{"formula": "La2NiPd", "sg": "P4/mmm", "xc": "rSCAN", "density of electronic states g(E) within roughly 0.2 eV on either side of the Fermi level [states/eV per atom]": 0.854}
{"formula": "K6Fr2Te3Se", "sg": "No. 42", "xc": "GGA-PBEsol", "average volume per atom [Å³ per atom]": 46.4}
{"formula": "MnK2I5Br", "sg": "No. 107", "case": "at the lattice parameters of Rb2MnI5Br", "xc": "r²SCAN", "lowest optical phonon frequency at Γ (imaginary shown as negative) [1/cm]": -28.73}
{"formula": "SnZn2AuBa", "sg": "No. 107", "xc": "r2SCAN+SOC", "average volume per atom [Å³ per atom]": 24.0}
{"formula": "Al2Ga3P2Sb3", "sg": "No. 160", "xc": "r²SCAN", "remark": "doubtful", "electron effective mass m* [m₀]": 0.18}
{"formula": "In2Pd2MgBa", "sg": "No. 164", "xc": "GGA-PBEsol", "average volume per atom [Å³ per atom]": 23.9}
{"formula": "Ir4YCa", "sg": "No. 216", "case": "+1% isotropic strain within the (001) plane", "xc": "GGA-PBEsol", "theoretical E_gap [eV]": 0.00}
{"formula": "Bi2CaSrO6", "sg": "No. 146", "xc": "GGA-PBEsol", "theoretical smallest valence-to-conduction band gap at the same k-point [eV]": 2.154}
{"formula": "In2Pt3Te2", "sg": "No. 166", "xc": "SevenNet-0 (machine-learned potential)", "GH [GPa]": 13.34, "Hill-averaged Young's modulus [GPa]": 37.39, "elastic stiffness constant C11 [GPa]": 104.7, "elastic stiffness constant C12 [GPa]": 79.87, "elastic stiffness constant C13 [GPa]": 45.23, "elastic stiffness constant C33 [GPa]": 63.68}
{"formula": "RhCa2N2", "sg": "No. 139", "xc": "r2SCAN+rVV10", "density of electronic states g(E) within roughly 0.2 eV on either side of the Fermi level [states/eV per atom]": 0.667}
{"formula": "ordered GaTe0.25Se0.75", "sg": "No. 6", "xc": "HISS+SOC", "theoretical E_gap [eV]": 1.32}
{"formula": "ZnN6", "sg": "No. 14", "xc": "PET-OMAD-S+D3(BJ) (machine-learned potential)", "lowest optical phonon frequency at Γ (imaginary shown as negative) [1/cm]": 30.51}